Simulation summary

Crystal	Space group	Method	Result
orthorhombic Rb₂W₂O₇ (rubidium ditungstate)	Pbam, No. 55	r²SCAN	electron effective mass m* 1.40 m0
orthorhombic Al₂Ga₃P₃S₃	Pmm2, No. 25	r²SCAN + spin-orbit coupling	energy separation of the spin-split valence bands 0.00 meV; conduction band spin-splitting energy 0.00 meV
monoclinic Ac₂MnN₄	P2₁/m, No. 11	r²SCAN	magnetization M 0.1 μ_B/atom
triclinic Cu₂Na₂NpTe₄	P-1, No. 2	r²SCAN+rVV10	convex hull distance ΔE_hull 21 meV per atom; cohesive energy E_c 3.62 eV/atom; mass per unit volume 6.27 g/cm³; ΔH_f (incl. SOC) -0.784 eV/atom
rhombohedral Ag₆Cl₁₂Np	R-3, No. 148	r²SCAN+U	closest Ag–Cl contact distance 2.55 Å; closest Np–Cl contact distance 2.62 Å
Cl₆Cs₂MoNa double perovskite	-	r²SCAN+U+rVV10	avg. spin mag. moment per Mo (own + induced) 3 μB
monoclinic MnSe₄Ta₂	C2/m, No. 12	r²SCAN	elastic stiffness C46 -5.2 GPa
orthorhombic CuZn₂Zr	Cmcm, No. 63	r²SCAN	closest Cu–Zn contact distance 2.47 Å; closest Zr–Cu contact distance 2.72 Å
tetragonal F₂LaS₂Y	P4mm, No. 99	r²SCAN	formation energy per atom -3.4 eV/atom
tetragonal RhSiY	P4/nmm, No. 129	r²SCAN	number of electrons in occupied 4d states per Y atom 2.1; centre of gravity of the occupied Y 4d states with respect to the Fermi energy -2.18 eV; number of electrons in occupied 4d states per Rh atom 8.3; centre of gravity of the occupied Rh 4d states with respect to the Fermi energy -3.41 eV; number of electrons in occupied 3p states per Si atom 2.9; centre of gravity of the occupied Si 3p states with respect to the Fermi energy -3.41 eV
Ba3AlN3	P21/c	r²SCAN	elastic stiffness C44 40.0 GPa; elastic stiffness C55 31.7 GPa; elastic stiffness C66 15.1 GPa; elastic stiffness C15 9.0 GPa; elastic stiffness C25 1.1 GPa; elastic stiffness C35 12.9 GPa
trigonal Ag₂CaSe₂	P-3m1, No. 164	r²SCAN	basal-plane hole effective mass 1.1 m0; c-axis hole effective mass 0.48 m0
Ba3BiN	P63/mmc	r²SCAN+rVV10	closest Ba–N contact distance 2.68 Å; closest Ba–Bi contact distance 3.81 Å
Y5NS5	C2/m	r²SCAN	bare intraband plasma frequency ħω_p 3.84 eV; minimum unscreened plasma energy over polarizations 3.38 eV; lowest plasmon excitation energy 1.78 eV; transparency bandwidth above the plasmon resonance 1.32 eV; absorptance averaged over the solar spectrum in the opaque limit 61 %; visible transmittance T_vis at a film thickness of 10 nm 90 %
hexagonal Ca₂In₆Mg	P6/mmm, No. 191	r²SCAN	spectral extent of optical hyperbolicity 0.00 eV; ⟨ε_2^inter⟩ (800–2500 nm) 52
K2Mn3Se4	Ibam	r²SCAN+rVV10	mean Bader charge on potassium atoms 0.83 e; mean Bader charge on manganese atoms 1.02 e; mean Bader charge on selenium atoms -1.18 e